Calculated properties

## chrome carbide (Cr3C2) (space group Pnma)
r²SCAN results
elastic constant (C44): 212 GPa
elastic constant (C55): 172 GPa
elastic constant (C66): 185 GPa

## Zr2RuAl3 (space group R-3m)
r²SCAN results
plasma frequency: 3.57 eV
rms Fermi velocity: 3.14 ×10⁵ m/s
resistivity times mean free path: 13.5 ×10⁻¹⁶ Ω m²
lowest plasma frequency: 3.19 eV
highest plasma frequency: 4.22 eV
resistivity times mean free path along best axis: 10.6 ×10⁻¹⁶ Ω m²

## MgAg2Ga2 (space group I4/mmm)
r²SCAN results
mean Bader basin volume (Mg): 7.6 Å³
mean Bader basin volume (Ag): 25.9 Å³
mean Bader basin volume (Ga): 16.9 Å³

## Cu2Au6Al (space group C2/m)
r²SCAN results
colour CIELAB (L*): 84
colour CIELAB (a*): 7
colour CIELAB (b*): 10
colour CIELAB (C*): 12

## CsAlPH (space group P63mc)
r²SCAN results
electrons per atom (filled shells, Cs 5p): 5.9
band centre from the valence band top (filled shells, Cs 5p): -8.80 eV
electrons per atom (filled shells, Al 3p): 1.8
electrons per atom (filled shells, P 3p): 4.2
band centre from the valence band top (filled shells, P 3p): -1.32 eV
electrons per atom (filled shells, H 1s): 1.3

## TaVSe4 (space group C2/m)
r2SCAN+rVV10 results
nearest neighbours (V–Se): 2.53 Å
nearest neighbours (Ta–Se): 2.57 Å

## La2Pt6As (space group C2/m)
r²SCAN results
absorption of a small sphere in water (400 to 700 nm): 16 μm²/μm³
absorption of a small sphere in water (700 to 1350 nm): 4.8 μm²/μm³

## AuSbOSe (space group P21)
r²SCAN results
distance to the next valence band: 0.45 eV

## Na3Ac2NpTe6 (space group C2/m)
r2SCAN+rVV10 results
mean Bader basin volume (Na): 10.5 Å³
mean Bader basin volume (Ac): 27.1 Å³
mean Bader basin volume (Np): 24.4 Å³
mean Bader basin volume (Te): 52.0 Å³

## Sr4GeSe5 (space group I4)
r2SCAN+rVV10 results
electron density of states mass: 0.96 m_e
effective density of conduction states at 300 K: 2.4e+19 per cm³
distance to the next conduction band: 0.43 eV
hole mass: 1.8 m_e
hole density of states mass: 4.7 m_e
effective density of valence states at 300 K: 2.6e+20 per cm³

## Sc2FeAl4Si2 (space group I4/mmm)
r²SCAN results
plasma frequency: 2.58 eV
rms Fermi velocity: 3.22 ×10⁵ m/s
resistivity times mean free path: 26.0 ×10⁻¹⁶ Ω m²
lowest plasma frequency: 2.53 eV
highest plasma frequency: 2.60 eV
resistivity times mean free path along best axis: 24.3 ×10⁻¹⁶ Ω m²

## La3Au2Ga3 (space group Cmcm)
r²SCAN results
nearest neighbours (Ga–Ga): 2.52 Å
nearest neighbours (Au–Ga): 2.66 Å
nearest neighbours (La–Ga): 3.19 Å
nearest neighbours (La–Au): 3.23 Å